First-principles data

## monoclinic InGaZnO<sub>4</sub> (P2/m), Sn-on-In substitution complexed with the Zn vacancy, Ga and Zn ordered in rows, charge 0, spin 1/2, on the In site with 6 O at a mean 2.19 Å, about C1 symmetry, nucleus: Zn with 4 O at 1.97 to 1.99 Å, 1.99 Å from the atom with the most spin
HSE06 results
remark: this charge is never the stable one; the isotropic part lacks core polarization
isotropic hyperfine coupling constant of ⁶⁷Zn: -15.7 MHz
axial hyperfine parameter b(⁶⁷Zn) (where A∥ = a + 2b): -1.13 MHz

## amorphous In-Ga mixed oxide with a molar In-to-Ga ratio of 1:1, Ga atom (bonded to 4 O at 1.81 to 1.92 Å), pristine, quenched model 4
HSE06 on r²SCAN geometries results
remark: such values missed their lab check; a learned potential made the glass
⁷¹Ga quadrupole coupling constant (C_Q): 22.2 MHz

## I + Pt system (two neutral atoms in free space), b = 0 trajectory on the lowest electronic state found, as a function of relative translational energy
scalar-relativistic CCSD(T) results
remark: not checked against measurements; lacks spin-orbit coupling, which matters here
distance of closest approach at 1 eV: 1.944 Å
distance of closest approach at 3 eV: 1.874 Å
distance of closest approach at 10 eV: 1.725 Å
distance of closest approach at 30 eV: 1.528 Å
distance of closest approach at 100 eV: 1.273 Å

## otherwise H-covered GaN(0001), reaction H2(g) + C2H5* → H* + C2H6(g) (exchange with a surface group; the molecule's H atom bonds to the surface group's C atom, and the rest of the molecule stays on the surface) at a surface Ga atom, H on three top atoms in four, a neighbouring Ga bears H, 1.05 nm² cell
ωB97M-V//r²SCAN+rVV10 results
remark: not checked against measurements
activation barrier from the adsorbed state: 1.28 eV
ΔE<sub>TS</sub> with reactants at infinite separation as reference: 1.02 eV
activation energy of the reverse reaction starting from the adsorbed products: 1.56 eV
overall energy barrier including desorption (largest rise from any state to a later one): 1.28 eV

## gaseous AsH2(OSiMe3)⁻, doublet, anion of: (trimethylsiloxy)arsine
ωB97X-D3(BJ) results
Hirshfeld charge q(As): -0.15 e
Hirshfeld charge q per single-atom H ligand on the central As: -0.05 e
Hirshfeld charge on the trimethylsiloxo ligand: -0.74 e
integrated spin density on the As atom (Hirshfeld partitioning): 0.74
Hirshfeld spin population of each monatomic H ligand on the central As: 0.02
Hirshfeld spin population on the trimethylsiloxo ligand: 0.22

## the reaction CHC* → CH* + C* on Hf/N-terminated HfN(100)
harmonic transition-state theory on optB88-vdW//rev-vdW-DF2 results
remark: the same calculation in rev-vdW-DF2 missed its lab check on barriers; the program warned about an electronic state
log10 of the rate constant of the forward reaction in s⁻¹ at 200 °C: -16.4
log10 of the rate constant of the forward reaction in s⁻¹ at 300 °C: -11.4
log10 of the rate constant of the forward reaction in s⁻¹ at 400 °C: -7.8
log10 of the reverse reaction rate per site in s⁻¹ at unit coverages and 300 °C: 4.3

## isolated neutral B–B diatomic system, lowest-lying state found, unrestricted orbitals
scalar-relativistic PBE0 results
remark: unlike r2SCAN's
difference between the numbers of majority- and minority-spin electrons at 1 Å: 2

## MgO, H interstitial defect, charge +1, C3v symmetry, local vibrational mode: the highest of 2, mainly a stretch of O-H
RPBE at r²SCAN's lattice results
ν<sub>harm</sub>: 3318 cm^-1

## reaction of adsorbed Si<sub>2</sub>H<sub>6</sub> with adsorbed Br to form adsorbed SiH<sub>3</sub>SiH<sub>2</sub> and adsorbed HBr on the Si-terminated (111) surface of TiSi<sub>2</sub> in the C54 structure
optB88-vdW//rev-vdW-DF2 results
remark: the same calculation in rev-vdW-DF2 missed its lab check
activation energy relative to the separately adsorbed reactants: 1.06 eV

## gas-phase ion-pair formation e⁻ + ZnH(NEt2) → ZnH⁻ + NEt2⁺ (rearranged) + e⁻
CCSD(T)//ωB97X-D3(BJ) results
remark: not checked against measurements
thermochemical onset at 0 K: 7.61 eV

## SiO<sub>2</sub>(101) (α-cristobalite, single SiOH: 4.9 nm⁻²), surface O atom (bonded to Si, and to Hf of the adsorbate; 0.1 Å above the adsorbate-free surface's top heavy atom) beside the adsorbed product of the step O-H* + HfCp2Me2 → O-Hf(C5H5)2Me* + CH4, adsorbed at an areal density of 0.61/nm²
r²SCAN on r²SCAN+rVV10 geometries results
remark: the product may have lower forms
net Bader charge of the oxygen atom in the ground state: -1.47 e
O Bader charge (core-hole state, incl. hole charge): -0.84 e

## cubic Al (Fm-3m), H-N interstitial pair, pair at 3.36 Å in a cell of 108 lattice sites, no bridging host atoms, 4 Al in the first shell of H, 4 in that of N
PBEsol on rescaled r²SCAN geometries results
remark: not checked against measurements; takes r2SCAN's k-mesh correction, which is too large for this functional
binding energy (positive for attraction): 0.024 eV

## wurtzite GaN with Yb on 8.33% of the cation sites, stress-free, one quasi-random Ga44Yb4N48 cell, single domain
HSE06 results
remark: not checked against measurements
elastic modulus C11: 331 GPa
elastic modulus C12: 133 GPa
elastic modulus C13: 107 GPa
elastic modulus C33: 337 GPa
elastic modulus C44: 91 GPa

## dissociation of adsorbed Mo(NO) into Mo* and NO* on Mo(111)
harmonic transition-state theory on rev-vdW-DF2 results
remark: this method missed its lab check on barriers; only an estimate, as no saddle converged
log10 of the rate constant of the forward reaction in s⁻¹ at 200 °C: 10.0
log10 of the rate constant of the forward reaction in s⁻¹ at 300 °C: 10.5
log10 of the rate constant of the forward reaction in s⁻¹ at 400 °C: 10.9
log10 of the reverse reaction rate per site in s⁻¹ at unit coverages and 300 °C: 8.5

## Ge_Sn in free-standing monolayer 1T-SnSe<sub>2</sub>
HSE06 results
remark: depends on the cell's size; the defect holds the carrier little better than the perfect sheet does; one charge is never the lowest in HSE06 (negative U); such values missed their lab check
(+1/0) donor level above the valence band: -0.15 eV
(+1/0) donor level below the conduction band: 1.68 eV
absolute (+1/0) transition level (vacuum level = 0): -6.73 eV

## H_i defect in amorphous In-Zn oxide, cation ratio In:Zn = 1:3, 153-atom model no. 5, E<sub>F</sub> = E<sub>CBM</sub>, chemical potential from ½H<sub>2</sub>
HISS results
remark: a learned potential made the glass; not checked against measurements
lowest defect formation energy over all sites, charge state +1: -0.96 eV
most-stable-site formation energy (charge -1, only hydridic H counted at -1): 0.77 eV
formation energy of the charge -1 defect at its most stable site as an OH group with two electrons trapped alongside: 0.06 eV

## gas-phase reaction BCl<sub>2</sub>(OSiH<sub>3</sub>)⁻ → BCl(OSiH<sub>3</sub>) + Cl⁻
ωB97M-V//ωB97X-D3(BJ) results
remark: not checked against measurements; the ion is at best metastable
D(0 K): 1.54 eV

## bare (010) surface of NiSi (space group Pnma, b < a and b < c), C atom (bonded to 3 H and Al, and to Ni of the surface) of intact adsorbed AlMe2Cl, adsorbed at an areal density of 0.89/nm²
r²SCAN ΔSCF on r²SCAN+rVV10 geometries results
remark: its lab check passed, but had no case like this; the thin slab distorts; the surface is metastable, as it has a lower form; at best metastable, as a reacted form is lower
C 1s core-level binding energy (CLBE, Fermi-level reference, aligned to one measured peak): 283.58 eV

## freestanding (010)-oriented monoclinic HfO<sub>2</sub> (P21/c) thin film with a thickness of 6 cation layers, after adsorption of 1 HF per 26 Å² on each of the two surfaces
HSE06 on r²SCAN+rVV10 geometries results
remark: not checked against measurements; sensitive to the arrangement of H
absolute electrostatic potential energy difference between the vacuum regions on either side of the slab: 0.00 eV
ionisation energy minus that of the adsorbate-free film (taken from the bulk valence band edge, mean of both sides): -0.39 eV

## cleavage of the Ge–Si bond by aqueous HF<sub>2</sub>⁻ in the GeH<sub>2</sub>(OH)-SiH<sub>3</sub> cluster model of SiGe, 3 additional explicit water molecules, 1 M etchant, direct pathway without adduct formation
ωB97M-V/SMD//B3LYP-D4 results
remark: this method missed its lab check; ωB97M-V's barriers for Ge and SiGe are far above those from measured etch rates
activation free energy at 25 °C (largest rise from the reactants or any earlier minimum): 144.8 kJ/mol
base-10 logarithm of the per-bond Eyring rate in s⁻¹ at 25 °C and an etchant concentration of 1 mol L⁻¹: -12.6
dilute-limit log k at 25 °C (k = second-order Eyring rate constant per bond in M⁻¹ s⁻¹): -12.6

## polar orthorhombic (Pca21) Hf0.5Zr0.5O2 with uncompensated vacancies on 1.56% of the O sites, stress-free, one quasi-random Hf16Zr16O63 cell, uniform polarization reversal with the polar and spacer layers swapping roles
r²SCAN+rVV10 results
mean anion travel with respect to the cation sublattice: 0.579 Å
anion effective charge Z<sub>eff</sub> averaged over its displacement: -1.99 e

## fcc Rh(111) / 1 atomic plane of hcp Ti(0001) / fcc Rh(111) junction, layers given from bottom to top, coincidence supercell of 16:13:16 surface cells, strain ≤ 1%, close-packed directions rotated by 14° then 14° from one crystal to the next, leads in twin orientation
LAK + Landauer transport results
remark: the same calculation in r2SCAN missed its lab check on sharp joins of pure metals; an idealized interface
resistance-area product: 0.903 fΩ m²
mean probability of electron backscattering at the interface: 66.9 %
G/A (Landauer): 0.7404 ×10¹⁵ S/m²

## H + Pd system (two neutral atoms in free space), lowest state found, repulsive part of V(R), classical collision of moving Pd with stationary H, lab-frame projectile energy
scalar-relativistic r²SCAN results
remark: not checked against measurements
−(1/N)(dE/dx)_n at E = 10658 eV: 201 eV Å²
−(1/N)(dE/dx)_n at E = 31973 eV: 303 eV Å²
−(1/N)(dE/dx)_n at E = 106575 eV: 365 eV Å²
−(1/N)(dE/dx)_n at E = 319726 eV: 350 eV Å²

## perovskite SrTiO<sub>3</sub> with 2 substitutional Nd_Sr and 1 V_Sr in 4 formula units, stress-free monoclinic Cm phase, most stable ordering found, pseudocubic frame with a ≤ b ≤ c
PBEsol results
remark: the same calculation in r2SCAN+rVV10 missed its lab check; the cell is polar, so this may be a frozen ferroelectric's response; omits the quantum motion that keeps real SrTiO3 non-polar
soft TO mode frequency for E ∥ a: 49 cm^-1
frequency of the soft mode polarized along b: 131 cm^-1
frequency of the c-polarised soft phonon: 71 cm^-1
a-axis soft-mode contribution normalized to the a-axis ionic dielectric constant: 0.86
fractional soft-mode contribution to ε<sub>ion</sub> along b: 0.29
fraction of the c-axis ionic permittivity due to the soft mode: 0.27